| Crystal | Symmetry | Theory | Remark | Result |
|---|---|---|---|---|
| C12H24N3O12Tb | R3 | r²SCAN+rVV10 | 4f levels left out | E_above_hull 89 meV atom⁻¹; ρ 2.14 g/cm^3 |
| Cl6GeMnSn | P-31c | r²SCAN+U+rVV10 | - | valence-band separation Ev1 − Ev2 within the VBM spin channel 0.53 eV |
| Co2LaO5Ra | C2/m | r²SCAN+U | - | electron effective mass along [010] 1.0 m₀; me* (10° from a*) 2.2 m₀; effective electron mass at 10° to the c direction 3.6 m₀ |
| Al2Nb3Ni6 | Im-3m | r2SCAN | - | interband part of Im ε(ω) at a photon energy of 3 eV 16; interband part of Im ε(ω) at a photon energy of 5 eV 8.0 |